Relaxed structures from a DFT study of Au on Al's site at the 1/2⟨110⟩ 60° dislocation in Al (Fm-3m)

They can include metastable forms and reference structures, such as a clean host or a free molecule. Learned potentials proposed many of the starting structures, and made any amorphous part.

The defect in the dipole's cell (Al629Au), relaxed in PBEsol with the first 423 atoms held:
630
Lattice="43.3893 0 -0.7098 1.2841 27.7781 0.7352 0 0 8.5178" pbc="T T T"
Al 42.283 10.453 -0.291
Al 39.009 12.646 -0.262
Al 27.617 3.15 -0.191
Al 22.583 3.271 -0.233
Al 24.313 5.518 -0.17
Al 40.767 8.048 -0.192
Al 37.442 10.248 -0.186
Al 36.067 0.99 -0.058
Al 32.639 3.179 -0.118
Al 37.671 3.33 -0.068
Al 29.294 5.449 -0.14
Al 34.268 5.519 -0.109
Al 39.254 5.678 -0.104
Al 26.018 7.792 -0.125
Al 30.944 7.769 -0.119
Al 21.109 7.94 -0.125
Al 35.867 7.873 -0.133
Al 41.154 1.187 -0.003
Al 42.734 3.523 -0.03
Al 2.209 8.272 0.344
Al 3.698 10.674 0.251
Al 0.896 5.864 0.652
Al 2.873 1.386 0.794
Al 4.491 3.717 0.83
Al 39.265 24.295 0.781
Al 44.328 24.488 0.819
Al 40.845 26.63 0.753
Al 41.233 19.77 0.943
Al 42.745 22.14 0.854
Al 8.019 1.49 0.991
Al 42.991 15.171 1.014
Al 39.718 17.365 1.043
Al 18.273 1.177 1.109
Al 13.153 1.408 1.09
Al 9.747 3.768 1.118
Al 6.125 5.994 1.135
Al 41.42 12.756 1.096
Al 38.171 14.949 1.142
Al 25.104 3.194 1.203
Al 20.053 3.373 1.179
Al 14.944 3.61 1.175
Al 21.814 5.596 1.242
Al 43.195 8.152 1.166
Al 39.868 10.345 1.187
Al 36.594 12.546 1.214
Al 33.527 0.907 1.316
Al 30.129 3.143 1.265
Al 35.153 3.246 1.332
Al 26.805 5.466 1.262
Al 31.78 5.468 1.298
Al 36.758 5.592 1.316
Al 16.768 5.804 1.251
Al 41.759 5.77 1.322
Al 11.492 6.012 1.274
Al 28.48 7.762 1.299
Al 33.406 7.808 1.298
Al 23.559 7.853 1.292
Al 18.676 8.045 1.302
Al 38.322 7.954 1.264
Al 13.914 8.303 1.338
Al 35.008 10.167 1.269
Al 38.609 1.086 1.392
Al 40.196 3.424 1.367
Al 9.278 8.399 1.398
Al 15.6 10.571 1.396
Al 17.28 12.84 1.433
Al 10.841 10.766 1.463
Al 12.485 13.056 1.479
Al 14.131 15.335 1.505
Al 9.285 15.421 1.545
Al 15.8 17.611 1.541
Al 2.543 26.828 1.519
Al 4.59 8.361 1.597
Al 6.091 10.733 1.584
Al 7.673 13.087 1.55
Al 4.438 15.35 1.617
Al 1.169 17.57 1.647
Al 6.042 17.709 1.586
Al 10.927 17.733 1.557
Al 2.744 19.945 1.594
Al 12.593 20.028 1.586
Al 7.667 20.05 1.58
Al 4.342 22.299 1.57
Al 14.298 22.302 1.631
Al 9.317 22.37 1.6
Al 5.97 24.639 1.578
Al 7.621 26.969 1.622
Al 2.851 12.971 1.67
Al 16.026 24.549 1.694
Al 10.992 24.67 1.651
Al 12.698 26.944 1.728
Al 1.298 10.569 1.763
Al 17.784 26.762 1.766
Al 1.9 3.621 2.147
Al 38.295 26.529 2.14
Al 0.314 1.288 2.159
Al 3.465 5.945 2.217
Al 41.802 24.394 2.223
Al 43.389 26.731 2.198
Al 5.437 1.463 2.298
Al 43.678 19.864 2.326
Al 40.24 22.048 2.268
Al 7.12 3.751 2.441
Al 43.83 12.869 2.449
Al 42.132 17.473 2.403
Al 38.805 19.665 2.425
Al 15.714 1.298 2.523
Al 10.59 1.477 2.476
Al 42.283 10.453 2.548
Al 40.58 15.061 2.495
Al 27.617 3.15 2.649
Al 22.583 3.271 2.606
Al 17.508 3.488 2.596
Al 12.357 3.721 2.583
Al 40.767 8.048 2.648
Al 39.009 12.646 2.577
Al 32.639 3.179 2.722
Al 29.294 5.449 2.7
Al 24.312 5.518 2.669
Al 34.268 5.519 2.73
Al 19.304 5.694 2.663
Al 39.254 5.678 2.736
Al 14.176 5.92 2.684
Al 8.78 6.023 2.666
Al 26.018 7.792 2.714
Al 30.943 7.769 2.72
Al 21.109 7.94 2.714
Al 35.867 7.873 2.706
Al 16.274 8.166 2.736
Al 37.442 10.248 2.653
Al 36.067 0.99 2.781
Al 41.154 1.187 2.837
Al 37.671 3.33 2.771
Al 42.734 3.523 2.809
Al 11.592 8.408 2.785
Al 17.988 10.436 2.791
Al 13.221 10.698 2.846
Al 6.946 8.365 2.88
Al 8.466 10.761 2.934
Al 14.886 12.964 2.875
Al 10.078 13.096 2.929
Al 11.711 15.399 2.942
Al 5.264 13.044 3.023
Al 6.861 15.402 2.995
Al 3.602 17.651 3.031
Al 8.484 17.739 2.988
Al 13.367 17.689 2.969
Al 5.204 20.01 3.003
Al 15.051 19.967 3.008
Al 10.131 20.057 3.002
Al 1.852 22.226 2.984
Al 6.83 22.35 3.002
Al 11.806 22.353 3.037
Al 3.457 24.572 2.968
Al 8.481 24.676 3.034
Al 5.082 26.911 2.983
Al 3.698 10.674 3.091
Al 2.017 15.271 3.087
Al 13.506 24.626 3.097
Al 10.161 26.978 3.105
Al 2.209 8.272 3.184
Al 15.237 26.868 3.173
Al 0.896 5.864 3.491
Al 2.873 1.386 3.633
Al 39.265 24.295 3.62
Al 40.845 26.63 3.592
Al 4.491 3.717 3.669
Al 42.745 22.14 3.694
Al 44.328 24.488 3.658
Al 8.019 1.49 3.83
Al 41.233 19.77 3.782
Al 18.273 1.177 3.948
Al 13.153 1.408 3.929
Al 41.42 12.756 3.935
Al 42.991 15.171 3.853
Al 39.718 17.365 3.882
Al 25.104 3.194 4.042
Al 20.053 3.373 4.018
Al 14.944 3.61 4.014
Al 9.747 3.768 3.958
Al 6.125 5.994 3.974
Al 43.195 8.152 4.005
Al 39.868 10.345 4.027
Al 38.171 14.949 3.981
Al 30.129 3.143 4.105
Al 26.805 5.466 4.102
Al 31.78 5.468 4.137
Al 21.814 5.596 4.082
Al 16.768 5.804 4.09
Al 11.492 6.012 4.114
Al 28.48 7.762 4.138
Al 33.406 7.808 4.137
Al 23.559 7.853 4.131
Al 18.676 8.045 4.142
Al 38.322 7.954 4.104
Al 35.008 10.167 4.108
Al 36.594 12.546 4.053
Al 33.527 0.907 4.155
Al 38.609 1.086 4.231
Al 35.153 3.246 4.171
Al 40.196 3.424 4.206
Al 36.758 5.592 4.155
Al 41.759 5.77 4.161
Al 13.914 8.303 4.177
Al 9.278 8.399 4.238
Al 15.6 10.571 4.235
Al 10.841 10.766 4.302
Al 17.28 12.84 4.272
Al 12.485 13.056 4.318
Al 14.131 15.335 4.344
Al 4.59 8.361 4.436
Al 6.091 10.733 4.423
Al 7.673 13.087 4.389
Al 9.285 15.421 4.384
Al 15.8 17.611 4.38
Al 6.042 17.709 4.425
Al 10.927 17.733 4.397
Al 2.744 19.945 4.433
Al 12.593 20.028 4.425
Al 7.667 20.05 4.419
Al 4.342 22.299 4.409
Al 9.317 22.37 4.44
Al 5.97 24.639 4.417
Al 2.543 26.828 4.358
Al 2.851 12.971 4.509
Al 4.438 15.35 4.456
Al 1.169 17.57 4.487
Al 14.298 22.302 4.47
Al 16.026 24.549 4.533
Al 10.992 24.67 4.49
Al 7.621 26.969 4.461
Al 1.298 10.569 4.602
Al 17.784 26.762 4.605
Al 12.698 26.944 4.567
Al 0.314 1.288 4.998
Al 1.9 3.621 4.986
Al 38.295 26.529 4.98
Al 43.389 26.731 5.037
Al 5.437 1.463 5.137
Al 3.465 5.945 5.056
Al 40.24 22.048 5.107
Al 41.802 24.394 5.062
Al 42.132 17.473 5.243
Al 43.678 19.864 5.165
Al 10.59 1.477 5.316
Al 7.12 3.751 5.281
Al 43.83 12.869 5.289
Al 40.58 15.061 5.334
Al 38.805 19.665 5.265
Al 15.714 1.298 5.362
Al 22.583 3.271 5.445
Al 17.508 3.488 5.436
Al 12.357 3.721 5.422
Al 42.283 10.453 5.387
Al 39.009 12.646 5.417
Al 27.617 3.15 5.488
Al 29.294 5.449 5.539
Al 24.312 5.518 5.508
Al 19.304 5.694 5.502
Al 14.176 5.92 5.523
Al 8.78 6.023 5.506
Al 35.867 7.873 5.545
Al 40.767 8.048 5.487
Al 37.442 10.248 5.493
Al 36.067 0.99 5.62
Al 32.639 3.179 5.561
Al 37.671 3.33 5.61
Al 42.734 3.523 5.648
Al 34.268 5.519 5.57
Al 39.254 5.678 5.575
Al 26.018 7.792 5.553
Al 30.944 7.769 5.56
Al 21.109 7.94 5.553
Al 16.274 8.166 5.576
Al 11.592 8.408 5.624
Al 17.988 10.436 5.63
Al 41.154 1.187 5.676
Al 6.946 8.365 5.72
Al 13.221 10.698 5.685
Al 14.886 12.964 5.714
Al 8.466 10.761 5.773
Al 10.078 13.096 5.768
Al 6.861 15.402 5.835
Al 11.711 15.399 5.781
Al 8.484 17.739 5.827
Al 13.367 17.689 5.809
Al 5.204 20.01 5.842
Al 15.051 19.967 5.847
Al 10.131 20.057 5.841
Al 1.852 22.226 5.823
Al 6.83 22.35 5.841
Al 3.457 24.572 5.807
Al 5.082 26.911 5.823
Al 3.698 10.674 5.93
Al 5.264 13.044 5.863
Al 2.017 15.271 5.926
Al 3.602 17.651 5.871
Al 11.806 22.353 5.877
Al 13.506 24.626 5.936
Al 8.481 24.676 5.873
Al 10.161 26.978 5.945
Al 2.209 8.272 6.023
Al 15.237 26.868 6.012
Al 0.896 5.864 6.33
Al 40.845 26.63 6.432
Al 2.873 1.386 6.472
Al 4.491 3.717 6.508
Al 42.745 22.14 6.533
Al 39.265 24.295 6.459
Al 44.328 24.488 6.497
Al 41.233 19.77 6.622
Al 8.019 1.49 6.669
Al 42.991 15.171 6.692
Al 39.718 17.365 6.722
Al 18.273 1.177 6.787
Al 13.153 1.408 6.769
Al 9.747 3.768 6.797
Al 6.125 5.994 6.814
Al 43.195 8.152 6.845
Al 41.42 12.756 6.775
Al 38.171 14.949 6.82
Al 30.129 3.143 6.944
Al 25.104 3.194 6.882
Al 20.053 3.373 6.858
Al 14.944 3.61 6.853
Al 26.805 5.466 6.941
Al 21.814 5.596 6.921
Al 16.768 5.804 6.929
Al 38.322 7.954 6.943
Al 35.008 10.167 6.948
Al 39.868 10.345 6.866
Al 36.594 12.546 6.893
Al 33.527 0.907 6.995
Al 35.153 3.246 7.01
Al 40.196 3.424 7.046
Al 31.78 5.468 6.976
Al 36.758 5.592 6.995
Al 41.759 5.77 7
Al 11.493 6.012 6.953
Al 28.48 7.762 6.977
Al 33.406 7.808 6.976
Al 23.559 7.853 6.971
Al 18.676 8.045 6.981
Al 13.914 8.303 7.016
Al 38.609 1.086 7.071
Al 9.278 8.399 7.077
Al 15.6 10.571 7.074
Al 10.841 10.766 7.142
Al 17.28 12.84 7.112
Al 7.673 13.087 7.228
Al 12.485 13.056 7.157
Al 14.131 15.335 7.183
Al 9.285 15.421 7.223
Al 15.8 17.611 7.219
Al 10.927 17.733 7.236
Al 4.342 22.299 7.248
Al 2.543 26.828 7.197
Al 4.59 8.361 7.275
Al 6.091 10.733 7.262
Al 2.851 12.971 7.348
Al 4.438 15.35 7.295
Al 1.169 17.57 7.326
Al 6.042 17.709 7.265
Al 2.744 19.945 7.273
Al 12.593 20.028 7.264
Al 7.667 20.05 7.258
Al 14.298 22.302 7.31
Al 9.317 22.37 7.279
Al 5.97 24.639 7.256
Al 10.992 24.67 7.33
Al 7.621 26.969 7.301
Al 1.298 10.569 7.442
Al 16.026 24.549 7.372
Al 17.784 26.762 7.445
Al 12.698 26.944 7.406
Al 0.314 1.288 7.838
Al 1.9 3.621 7.826
Al 38.295 26.529 7.819
Al 3.465 5.945 7.895
Al 40.24 22.048 7.947
Al 41.802 24.394 7.901
Al 43.389 26.731 7.876
Al 5.437 1.463 7.977
Al 43.678 19.864 8.005
Al 7.12 3.751 8.12
Al 43.83 12.869 8.128
Al 42.132 17.473 8.082
Al 38.805 19.665 8.104
Al 15.714 1.298 8.202
Al 10.59 1.477 8.155
Al 40.58 15.061 8.174
Al 17.508 3.488 8.275
Al 12.357 3.721 8.262
Al 19.304 5.694 8.341
Al 8.78 6.023 8.345
Al 14.176 5.92 8.362
Al 16.274 8.166 8.415
Al 11.592 8.408 8.464
Al 17.988 10.436 8.47
Al 13.221 10.698 8.524
Al 6.946 8.365 8.559
Al 8.466 10.761 8.613
Al 14.886 12.964 8.553
Al 10.078 13.096 8.607
Al 11.711 15.399 8.621
Al 13.367 17.689 8.648
Al 3.457 24.572 8.647
Al 5.264 13.044 8.702
Al 6.861 15.402 8.674
Al 3.602 17.651 8.71
Al 8.484 17.739 8.667
Al 5.204 20.01 8.681
Al 15.051 19.967 8.687
Al 10.131 20.057 8.68
Al 1.852 22.226 8.663
Al 6.83 22.35 8.681
Al 11.806 22.353 8.716
Al 8.481 24.676 8.713
Al 5.082 26.911 8.662
Al 2.017 15.271 8.766
Al 13.506 24.626 8.776
Al 10.161 26.978 8.784
Al 15.237 26.868 8.852
Al 25.913 0.876 -0.265
Al 20.825 1.06 -0.304
Al 30.986 0.85 -0.159
Al 34.174 12.467 -0.157
Al 27.684 10.082 -0.098
Al 32.57 10.108 -0.125
Al 22.811 10.212 -0.081
Al 29.328 12.39 -0.088
Al 30.944 14.727 -0.092
Al 24.483 12.484 -0.045
Al 26.133 14.766 -0.023
Al 27.091 21.792 0.194
Al 32.491 21.826 0.344
Al 28.854 24.042 0.343
Al 23.652 24.222 0.294
Al 25.458 26.412 0.374
Al 30.584 26.325 0.478
Al 34.114 24.103 0.636
Al 35.737 26.433 0.668
Al 37.713 21.955 0.808
Al 23.375 0.953 1.129
Al 36.403 19.547 1.117
Al 28.448 0.84 1.198
Al 34.915 17.145 1.209
Al 25.242 10.13 1.331
Al 30.128 10.078 1.312
Al 31.751 12.415 1.303
Al 33.351 14.773 1.274
Al 30.145 17.065 1.346
Al 20.392 10.316 1.352
Al 26.901 12.414 1.354
Al 22.072 12.59 1.392
Al 28.541 14.708 1.366
Al 23.73 14.863 1.424
Al 31.67 19.45 1.416
Al 18.941 15.114 1.469
Al 25.393 17.122 1.459
Al 20.628 17.389 1.509
Al 27.027 19.391 1.528
Al 22.343 19.665 1.565
Al 17.503 19.88 1.587
Al 29.799 21.783 1.631
Al 24.439 21.902 1.615
Al 19.3 22.126 1.642
Al 26.247 24.102 1.729
Al 21.095 24.338 1.707
Al 28.018 26.341 1.829
Al 22.894 26.527 1.781
Al 31.476 24.058 1.87
Al 33.166 26.353 2.007
Al 35.144 21.875 2.084
Al 36.708 24.198 2.154
Al 20.825 1.061 2.535
Al 37.314 17.248 2.538
Al 25.912 0.874 2.574
Al 35.762 14.846 2.629
Al 30.987 0.848 2.68
Al 27.685 10.084 2.742
Al 32.57 10.109 2.714
Al 34.175 12.467 2.681
Al 30.945 14.731 2.745
Al 32.523 17.08 2.71
Al 34.023 19.456 2.702
Al 22.81 10.21 2.759
Al 29.328 12.392 2.751
Al 24.481 12.486 2.793
Al 19.673 12.711 2.831
Al 26.133 14.762 2.819
Al 27.781 17.039 2.822
Al 21.336 14.988 2.868
Al 16.543 15.237 2.908
Al 23.017 17.262 2.906
Al 18.224 17.509 2.948
Al 29.337 19.407 2.897
Al 24.711 19.529 2.97
Al 19.939 19.777 2.999
Al 27.087 21.785 3.04
Al 21.839 22.024 3.054
Al 16.794 22.224 3.059
Al 23.661 24.214 3.13
Al 18.554 24.449 3.123
Al 32.481 21.824 3.18
Al 28.841 24.038 3.184
Al 25.456 26.412 3.216
Al 20.335 26.647 3.193
Al 30.584 26.319 3.317
Al 34.115 24.101 3.475
Al 35.733 26.432 3.506
Al 37.714 21.954 3.647
Al 28.448 0.839 4.037
Al 23.374 0.952 3.969
Al 34.916 17.143 4.046
Al 36.404 19.545 3.957
Al 31.752 12.415 4.141
Al 33.351 14.773 4.115
Al 25.243 10.129 4.169
Al 30.127 10.077 4.15
Al 20.391 10.316 4.192
Al 26.901 12.413 4.194
Al 22.072 12.589 4.231
Al 28.542 14.705 4.204
Al 30.148 17.056 4.198
Al 23.728 14.861 4.265
Al 18.941 15.114 4.307
Al 25.396 17.119 4.288
Al 27.034 19.379 4.339
Al 31.672 19.448 4.255
Al 20.627 17.389 4.351
Al 22.339 19.665 4.408
Al 17.503 19.88 4.426
Al 29.791 21.78 4.477
Al 24.428 21.907 4.469
Al 19.301 22.126 4.477
Al 21.094 24.34 4.544
Al 26.246 24.101 4.568
Al 22.893 26.529 4.616
Al 31.472 24.049 4.711
Al 28.019 26.339 4.67
Al 33.164 26.351 4.845
Al 35.15 21.873 4.921
Al 36.711 24.198 4.992
Al 25.914 0.876 5.415
Al 20.825 1.061 5.374
Al 37.315 17.248 5.377
Al 30.984 0.846 5.518
Al 34.175 12.467 5.521
Al 35.762 14.847 5.469
Al 34.027 19.453 5.541
Al 27.683 10.082 5.58
Al 32.571 10.108 5.553
Al 22.811 10.211 5.598
Al 29.327 12.39 5.592
Al 24.483 12.482 5.631
Al 30.943 14.727 5.588
Al 32.527 17.081 5.553
Al 19.675 12.713 5.671
Al 26.131 14.758 5.659
Al 21.336 14.991 5.706
Al 16.542 15.235 5.746
Al 27.786 17.021 5.661
Al 23.028 17.268 5.746
Al 29.335 19.415 5.747
Al 18.221 17.507 5.788
Al 24.717 19.546 5.812
Al 19.937 19.776 5.841
Al 27.082 21.783 5.883
Al 21.817 22.028 5.89
Al 16.794 22.224 5.898
Al 32.515 21.823 6.015
Al 28.841 24.031 6.029
Al 23.648 24.228 5.965
Al 18.553 24.448 5.962
Al 20.334 26.648 6.032
Al 25.459 26.411 6.058
Al 30.579 26.32 6.153
Al 34.123 24.106 6.312
Al 35.739 26.434 6.345
Al 37.715 21.955 6.487
Al 23.373 0.955 6.809
Al 36.406 19.547 6.796
Al 28.445 0.839 6.877
Al 34.916 17.144 6.888
Al 25.243 10.129 7.007
Al 30.128 10.076 6.99
Al 20.391 10.316 7.031
Al 26.901 12.415 7.034
Al 31.752 12.415 6.981
Al 28.537 14.714 7.048
Al 33.352 14.773 6.955
Al 30.16 17.043 7.037
Al 22.072 12.59 7.071
Al 23.726 14.855 7.103
Al 18.942 15.116 7.147
Al 25.397 17.115 7.128
Al 31.659 19.45 7.094
Al 20.635 17.391 7.189
Au 27.032 19.402 7.181
Al 22.356 19.67 7.245
Al 17.501 19.881 7.266
Al 29.911 21.819 7.316
Al 24.35 21.929 7.306
Al 19.3 22.127 7.319
Al 26.242 24.07 7.402
Al 21.089 24.343 7.384
Al 28.012 26.332 7.508
Al 22.892 26.528 7.457
Al 31.51 24.081 7.552
Al 33.178 26.362 7.685
Al 35.142 21.874 7.761
Al 36.707 24.198 7.832
Al 37.315 17.248 8.216
Al 35.763 14.848 8.308
Al 32.527 17.082 8.391
Al 34.022 19.458 8.379
Al 19.674 12.713 8.51
Al 21.336 14.991 8.546
Al 27.778 17.045 8.503
Al 16.542 15.235 8.586
Al 23.029 17.268 8.581
Al 18.221 17.507 8.625
Al 29.33 19.444 8.566
Al 24.721 19.541 8.636
Al 19.938 19.776 8.676
Al 21.818 22.027 8.736
Al 16.794 22.224 8.737
Al 18.553 24.448 8.802
Al 20.334 26.647 8.872
